Calculated properties

r2SCAN gives Co₃YP₂ (No. 12) a spin polarisation at Fermi level of 28 %.
r2SCAN predicts that ordered Ba₁.₅Sr₃.₅In₂ (No. 12) has a spin polarisation at Fermi level of -81 %.